Calculated properties

Compound & Space group & Case & Theory & Remark & Result & measured \\
\hline
Mn$_{2}$FeAl$_{3}$ & C2/m & no spin & DFT-r2SCAN & - & density 5.65 g/cm³; cohesive energy 3.61 eV/atom; states at Fermi level 0.609 per eV per atom & - \\
MnCd & Pm-3m & - & r²SCAN+DMFT at 600 K with a fixed double counting, paramagnetic, with an assumed rate for phonons & - & resistivity at 600 K by DMFT 185 μΩ cm; paramagnet's Seebeck coefficient at 600 K by DMFT 33 μV/K & - \\
Sc2SeS2 & Fddd & temperature: 300 & DFT-r2SCAN & - & lattice thermal conductivity in its best direction at 300 K by the Boltzmann equation in r2SCAN 5.40 W/(m K); mean lattice thermal conductivity with one isotope of each element at 300 K by the Boltzmann equation in r2SCAN 5.15 W/(m K); share of the heat-carrying phonons' scattering that is by four-phonon collisions at 300 K by the Boltzmann equation in r2SCAN 4.1 %; free path beyond which half of the heat is carried at 300 K by the Boltzmann equation in r2SCAN 60.6 nm; lattice thermal conductivity along a at 300 K by the Boltzmann equation in r2SCAN 5.40 W/(m K); lattice thermal conductivity along b at 300 K by the Boltzmann equation in r2SCAN 5.10 W/(m K) & - \\
SnWO$_{4}$ & P2$_{1}$3 & - & DFT-r2SCAN & - & density 6.10 g/cm³; cohesive energy 5.76 eV/atom & - \\
Ca$_{4}$Ta$_{2}$O$_{9}$ & P2$_{1}$/c & - & DFT-HSE06 & - & calculated least direct gap 5.66 eV; calculated band gap with spin-orbit coupling 5.60 eV; density 5.78 g/cm³; energy above competing phases -38 meV/atom & - \\
AgZn$_{2}$InTe$_{4}$ & I$\bar{4}$2m & - & DFT-r2SCAN & - & electronic permittivity by r2SCAN 8.73 & - \\
YMgO & Cmce & - & r²SCAN, for the best-conducting or the mean polarisation & above a zero of ε1 at 0.33 eV that is too damped to count & energy of the lowest plasmon for the best-conducting or the mean polarisation 4.18 eV & - \\
Sr3Si9B36C & R3m & - & r²SCAN, of the electrons alone, at long wavelengths & - & birefringence 0.065; refractive index 2.953 & - \\
Zr$_{4}$Co$_{4}$Ge$_{7}$ & I4/mmm & - & DFT-r2SCAN & - & formation energy -0.6 eV/atom & - \\
CaNb2O6 & Pbcn & - & DFT-r2SCAN & - & shear modulus 55 GPa; Young's modulus 141 GPa & - \\
Sr$_{2}$BiRhO$_{6}$ & C2/m & - & r²SCAN with the gap of HSE06, with independent particles & - & film's extinction coefficient k at 248 nm 0.56; film's refractive index n at 248 nm 2.13 & - \\
CsMnVF$_{6}$ & Imma & - & r²SCAN+U & - & formation energy -3.1 eV/atom & - \\
infinite-layer SrFeO$_{2}$ & - & (112) surface & DFT-r2SCAN & - & ionization potential 3.8 eV & - \\
skutterudite Sn$_{3}$Ir$_{2}$Te$_{3}$ & - & (31$\bar{4}$2) surface & DFT-r2SCAN & - & surface energy 1.0 J/m2 & - \\
Ca$_{3}$Fe$_{2}$Hf$_{2}$SiO$_{12}$ & I4$_{1}$/acd & - & r²SCAN+U & - & shear modulus 68 GPa; Young's modulus 174 GPa & - \\
BeZnPb2As4 & I-4 & - & Boltzmann equation in r²SCAN & - & mean width of the phonons, as a share of their frequency, in r2SCAN at 300 K 0.6 % & - \\
Cu$_{2}$GeTeS$_{2}$ & Imm2 & - & Meep, on r²SCAN+rVV10 with the gap of HSE06 & - & efficiency of a flat lens's zone at 532 nm 10.1 % & - \\
Fe5B6 & Cmmm & - & r²SCAN+DMFT at 600 K with a fixed double counting & - & resistivity's change with a tenth of the assumed scattering rate 26 %; paramagnet's power factor at 600 K by DMFT 0.0 μW/(cm K²); paramagnet's electronic thermal conductivity at 600 K by DMFT 14.5 W/(m K) & - \\
BaSrPb$_{2}$O$_{6}$ & Pmc2$_{1}$ & gap: HSE06, wavelength: 633, pitch: 285, height: 316 & an index that was given by hand & with an index that was given by hand & efficiency of a flat lens's zone at 633 nm 61 %; film's refractive index n at 633 nm 2.74; film's extinction coefficient k at 633 nm 0.03 & - \\
Ta$_{4}$Ru & R$\bar{3}$m & - & DFT-r2SCAN & - & volume 17 Å³/atom & - \\
Ba4Au2O7 & P21/c & - & AMSET without the carriers' screening of phonons (r²SCAN's bands fitted to HSE06's, with spin-orbit coupling) & - & mobility of holes at 600 K by AMSET 0.0 cm²/(V s); peak power factor with holes at 600 K by AMSET 0.7 μW/(cm K²); Seebeck coefficient with 10¹⁹ holes per cm³ at 600 K by AMSET 541 μV/K; peak figure of merit with holes at 600 K for an assumed lattice 0.04; mobility of holes at 600 K by AMSET along the second-best axis 0.0 cm²/(V s); rate at which polar phonons scatter holes in the pure crystal at 600 K 1146.4 per ps & - \\
CaZn$_{2}$N$_{2}$ & P$\bar{3}$m1 & (0001) surface & HSE06, as a correction to r²SCAN & - & ionisation energy by HSE06 4.19 eV; electron affinity by HSE06 2.30 eV & - \\
hexagonal TiB$_{2}$ & - & - & DFT-r2SCAN & - & shear modulus 268 GPa; Young's modulus 599 GPa & shear modulus 263 GPa (isotropic average), Young's modulus 530 GPa (hexagonal) \\
Cu$_{2}$ZnSnSe$_{2}$S$_{2}$ & C2 & - & DFT-r2SCAN & - & magnetic moment 0.0 μB/atom & - \\
LiRuO$_{2}$ & Pnnm & - & r²SCAN, with independent particles & - & film's extinction coefficient k at 248 nm 0.67; film's refractive index n at 248 nm 2.24 & - \\
Rb$_{2}$Al$_{2}$Sb$_{2}$O$_{7}$ & P$\bar{3}$m1 & - & DFT-HSE06 & - & calculated least direct gap 4.79 eV & - \\
NaInO2 & R-3m & - & DFT-r2SCAN & - & shear modulus 64 GPa; Young's modulus 159 GPa & - \\
ZnAlAsS & R3m & - & r²SCAN+rVV10 & - & lattice thermal conductivity along a at 300 K by the Boltzmann equation in r2SCAN 19.82 W/(m K); lattice thermal conductivity along b at 300 K by the Boltzmann equation in r2SCAN 19.82 W/(m K); lattice thermal conductivity along c at 300 K by the Boltzmann equation in r2SCAN 18.87 W/(m K); free path beyond which half of the heat is carried at 300 K by the Boltzmann equation in r2SCAN 196.7 nm; mean lattice thermal conductivity with one isotope of each element at 300 K by the Boltzmann equation in r2SCAN 20.14 W/(m K); share of the heat-carrying phonons' scattering that is by four-phonon collisions at 300 K by the Boltzmann equation in r2SCAN 12.6 % & - \\
CaCrO3 & Pnma & - & DFT-r2SCAN & - & magnetisation 0.00 T; lead of parallel spins over the best other order -25 meV per magnetic atom & - \\
Sc$_{2}$TeS$_{2}$ & Immm & - & phonons at Γ and the response to a field (r²SCAN+rVV10) & - & static permittivity, as AMSET was given it 19.1; polar phonon's effective energy 39 meV & - \\
ScGaO$_{3}$ & P6$_{3}$cm & - & r²SCAN+rVV10 & - & formation energy -3.0 eV/atom & - \\
CaSc$_{2}$O$_{4}$ & Pnma & - & r²SCAN with the gap of HSE06, with independent particles & - & film's extinction coefficient k at 193 nm 0.22; film's refractive index n at 193 nm 2.81 & - \\